Simulation summary

When a Pbcn Hf₀.₅Zr₀.₅O₂ (011) slab in vacuum (8 cation layers) (Miller indices referred to a 4.9 × 5.7 × 5.2 Å cell, alternating Hf and Zr planes, 2 H₂O adsorbed per 38 Å² cell on each surface) is calculated with r²SCAN+rVV10 (remark: not checked against measurements; it may have no barrier to the lower form; sensitive to the arrangement of H; only metastable; the k-mesh can miss a band edge), the higher of the two faces' vacuum levels minus the valence band edge energy is 7.21 eV, the depth of the valence band maximum below the lower of the two surface vacuum levels is 7.09 eV, the electron affinity of the surface with the higher vacuum level is 2.02 eV, the EA (lower-vacuum-level face) is 1.90 eV and the theoretical band-gap energy (counting any surface states) is 5.19 eV.